optB86b-vdW gives WSSe bilayer on the AbA BcB-to-AbA CaC sliding path, upper layer Se-W-S and lower layer S-W-Se (bottom to top) (at -2% biaxial strain, sites lettered from the bottom, anions in capitals) (remark: not checked against measurements) a fixed lattice constant (a = (1 + ε)a_monolayer at the applied strain ε) of 3.167 Å, a Δ(V_vac,top − V_vac,bottom) of 57.9 mV, a reversible 2D polarisation P⊥ (half the absolute change in perpendicular dipole moment per unit area) of 0.256 pC/m, a C11 component of the monolayer's 2D stiffness tensor of 161.3 N/m and a C12 component of the monolayer's 2D stiffness tensor of 30.4 N/m.